Simulation summary

With HSE06-D3(BJ)//r2SCAN+rVV10 with a CCSD(T) cluster correction, we obtain for the etch step (*O)3SiF + H2O(g) → (*O)2SiF(OH) + *OH (H2O breaking the Si-O back bond) on α-cristobalite SiO2(101) with 4.9 F per nm² (1.63 nm² cell) (remark: not checked against measurements) a ΔE_ads prior to reaction (< 0 when bound) of -0.26 eV and an E(product) − E(separated reactants) of 0.47 eV.

With RPBE//r2SCAN+rVV10, we obtain for the etch step (*Si)3Si• + COF2(g) → (*Si)3SiF + COF(g) (the dangling bond taking F from COF2) on Si(111) with a single hydrogen atom chemisorbed on each first-layer silicon atom (1.15 nm² slab model) (remark: not checked against measurements) a ΔE_ads prior to reaction (< 0 when bound) of 0.08 eV, an E(separated products) − E(separated reactants) of -0.47 eV, an energy of the adsorbed products relative to the separated reactants of -0.42 eV and a desorption energy E_des of the volatile product of -0.05 eV.

With r2SCAN+rVV10, we obtain for the reaction Ge2H6(g) + H* → GeH3* + GeH4(g) (exchange with a surface group; the molecule's Ge atom gives one of its own H atoms to the leaving group, and takes the surface's) at a surface Si atom on hydrogen-covered silicon (001)-2×1 surface with a single subsurface germanium atom immediately under the reacting site (lateral cell area of 2.36 nm²) (remark: not checked against measurements) an adsorption energy of the reactant before it reacts (negative values mean binding) of -0.35 eV, an energy of reaction between isolated reactants and isolated products of -0.14 eV, a reaction energy ΔE, separated reactants → adsorbed products (before desorption) of -0.28 eV and an energy of desorption of the gaseous product of 0.13 eV.

Calculations on the reaction Ge-H* + SiCl4 → Ge-SiCl3* + HCl (ligand exchange on a hydrogen-ended surface) on H-passivated Ge(100)-(2×1), each dimer atom bonded to one H (lateral cell area of 1.28 nm²) with ωB97M-V//r2SCAN+rVV10 (remark: not checked against measurements) yield an adsorption energy of the reactant before it reacts (negative values mean binding) of -0.44 eV, an energy of reaction between isolated reactants and isolated products of 0.22 eV, a reaction energy ΔE, separated reactants → adsorbed products (before desorption) of 0.04 eV and an energy of desorption of the gaseous product of 0.18 eV.